{"formula": "BaLi₂Se₂", "sg": "I4/mmm, tetragonal", "xc": "DFT (PBE)", "lowest optical phonon frequency at Γ (imaginary shown as negative) [cm⁻¹]": 61.13}
{"formula": "MoS₂ (molybdenum disulphide)", "case": "2D sheet, +1.5% uniaxial strain along the shortest lattice vector", "xc": "REBO (force field)", "lowest optical phonon frequency at Γ (imaginary shown as negative) [cm⁻¹]": 281.7}
{"formula": "Al2NP", "sg": "P3m1", "case": "+2% biaxial strain in the (0001) plane", "xc": "DFT (PBEsol)", "lowest optical phonon frequency at Γ (imaginary shown as negative) [cm⁻¹]": 144.8}
{"formula": "tetragonal rutile tin dioxide", "case": "(110) biaxial strain, ε_∥ = +1.5%, ε_⊥ = 0", "xc": "DFT-LDA", "lowest optical phonon frequency at Γ (imaginary shown as negative) [cm⁻¹]": 72.35}
{"formula": "WC-type molybdenum mononitride", "sg": "P6̄m2, hexagonal", "xc": "PET-OMat-S (machine-learned potential)", "lowest optical phonon frequency at Γ (imaginary shown as negative) [cm⁻¹]": 372.3}
{"formula": "ordered InP₀.₂₅As₀.₇₅", "sg": "P4̄3m, cubic", "case": "uniaxial [111] strain of +0.8%", "xc": "DFT (PBEsol)", "lowest optical phonon frequency at Γ (imaginary shown as negative) [cm⁻¹]": 50.83}
{"formula": "ordered TaW₁.₅Mo₀.₅N₃", "sg": "P3m1, trigonal", "xc": "PET-OMat-S (machine-learned potential)", "lowest optical phonon frequency at Γ (imaginary shown as negative) [cm⁻¹]": 29.90}
{"formula": "TiPdSi2", "sg": "Pmn21", "xc": "PET-MAD-S 1.6 (machine-learned potential)", "lowest optical phonon frequency at Γ (imaginary shown as negative) [cm⁻¹]": 81.76}
{"formula": "RuCo₂NiSi₈", "sg": "C2/m, monoclinic", "xc": "GFN1-xTB (tight binding)", "lowest optical phonon frequency at Γ (imaginary shown as negative) [cm⁻¹]": 44.58}
{"formula": "alpha-SnSe", "sg": "Pnma", "xc": "rVV10", "lowest optical phonon frequency at Γ (imaginary shown as negative) [cm⁻¹]": 23.70}
{"formula": "ZrTaTi₂Si₄", "sg": "Pmmm, orthorhombic", "xc": "PET-OMat-S (machine-learned potential)", "lowest optical phonon frequency at Γ (imaginary shown as negative) [cm⁻¹]": -77.37}
{"formula": "Co₃NiSiGe", "sg": "P3m1, trigonal", "xc": "SevenNet-0 (machine-learned potential)", "lowest optical phonon frequency at Γ (imaginary shown as negative) [cm⁻¹]": 99.12}
{"formula": "Sr₃HfF₁₀", "sg": "Pmmm, orthorhombic", "xc": "DFT (PBE)", "lowest optical phonon frequency at Γ (imaginary shown as negative) [cm⁻¹]": 32.02}
{"formula": "ordered Ge₀.₇₅Si₀.₂₅", "sg": "P3m1, trigonal", "case": "applied [0001]–[112̄0] shear of +6.75%", "xc": "Tersoff (force field)", "lowest optical phonon frequency at Γ (imaginary shown as negative) [cm⁻¹]": 112.4}
{"formula": "ordered In₀.₅Ga₀.₅P₀.₅Sb₀.₅", "sg": "R3m, rhombohedral", "xc": "PET-OMat-S (machine-learned potential)", "lowest optical phonon frequency at Γ (imaginary shown as negative) [cm⁻¹]": 47.43}
{"formula": "InGaN2", "sg": "R3m", "xc": "WC", "lowest optical phonon frequency at Γ (imaginary shown as negative) [cm⁻¹]": 96.60}
{"formula": "ordered W₀.₅Mo₀.₅S₂", "case": "2D sheet, ε_biax = +4% in plane", "xc": "DFT (PBEsol)", "lowest optical phonon frequency at Γ (imaginary shown as negative) [cm⁻¹]": 133.0}
{"formula": "ZnSiN₂ (zinc silicon nitride)", "sg": "P3m1, trigonal", "case": "ε_biax = -1.2% in the (0001) plane", "xc": "DFT (PBE)", "lowest optical phonon frequency at Γ (imaginary shown as negative) [cm⁻¹]": 162.3}
{"formula": "ordered Zn₀.₇₅Cd₀.₂₅F₂", "sg": "Pm3̄m, cubic", "xc": "DFT (PBE)", "lowest optical phonon frequency at Γ (imaginary shown as negative) [cm⁻¹]": -188.4, "average electronic part of the relative permittivity": 2.842, "long-wavelength refractive index n_∞ averaged over polarisation directions": 1.686, "birefringence Δn (n_e − n_o)": 0.000}
{"formula": "h-BN", "sg": "P63/mmc", "case": "+2% biaxial strain in the (0001) plane, other dimensions held", "xc": "rev-vdW-DF2", "lowest optical phonon frequency at Γ (imaginary shown as negative) [cm⁻¹]": 41.82}
{"formula": "AgNaSe", "sg": "Pnma", "xc": "PET-OMat-S (machine-learned potential)", "lowest optical phonon frequency at Γ (imaginary shown as negative) [cm⁻¹]": 33.84}
{"formula": "CdHgZnSe₃", "sg": "Imm2, orthorhombic", "xc": "Stillinger-Weber (force field)", "lowest optical phonon frequency at Γ (imaginary shown as negative) [cm⁻¹]": 60.18}
{"formula": "NaYAsBr", "sg": "P4/mmm, tetragonal", "case": "ε_biax = -3% in the (001) plane", "xc": "r2SCAN meta-GGA", "lowest optical phonon frequency at Γ (imaginary shown as negative) [cm⁻¹]": 69.31}
{"formula": "CsCdBr₃ (cesium cadmium bromide)", "sg": "P6₃/mmc, hexagonal", "case": "uniaxial [112̄0] strain of -1%", "xc": "DFT (PBE)", "lowest optical phonon frequency at Γ (imaginary shown as negative) [cm⁻¹]": 14.60, "average electronic part of the relative permittivity": 3.283, "long-wavelength refractive index n_∞ averaged over polarisation directions": 1.812, "lab value": "unstrained CsCdBr3 (hexagonal, P63/mmc): refractive index = 1.76 (at 1000 nm)"}